Simulation summary

crystal & symmetry & system & functional & remark & result \\
\hline
ZnInGaO4 (zinc indium gallium oxide) & R3m & magnesium at an interstitial site, ordered structure, +2 charge state, defect concentration 1×10²⁰ cm⁻³, electron-phonon scattering neglected & PBEsol (partly with r2SCAN force constants) + T-matrix and Boltzmann transport & the same calculation in r2SCAN missed its lab check on dopants that give free carriers; the defect's scattering is probably a little low; the real, disordered material conducts heat much less well & mean phonon-defect scattering rate from the force-constant change alone (0.5 THz) 0.027 ns⁻¹; mean phonon-defect scattering rate from the force-constant change alone (1 THz) 0.36 ns⁻¹; mean phonon-defect scattering rate from the force-constant change alone (1.5 THz) 2.1 ns⁻¹; mean phonon-defect scattering rate from the force-constant change alone (2 THz) 11 ns⁻¹; mean phonon-defect scattering rate from the force-constant change alone (3 THz) 110 ns⁻¹; mean phonon-defect scattering rate from the force-constant change alone (4 THz) 120 ns⁻¹ \\
3C-SiC & F-43m & interstitial Fe, charge +2, no free-carrier scattering, 1e20 defects/cm³ & PBEsol (partly with r2SCAN force constants) + T-matrix and Boltzmann transport & the same calculation in r2SCAN missed its lab check on dopants that give free carriers; the defect's scattering is probably a little low & mean phonon-defect scattering rate from the force-constant change alone (2 THz) 0.039 ns⁻¹; mean phonon-defect scattering rate from the force-constant change alone (3 THz) 0.23 ns⁻¹; mean phonon-defect scattering rate from the force-constant change alone (4 THz) 0.84 ns⁻¹; mean phonon-defect scattering rate from the force-constant change alone (6 THz) 7.8 ns⁻¹; mean phonon-defect scattering rate from the force-constant change alone (8 THz) 85 ns⁻¹; mean phonon-defect scattering rate from the force-constant change alone (12 THz) 110 ns⁻¹ \\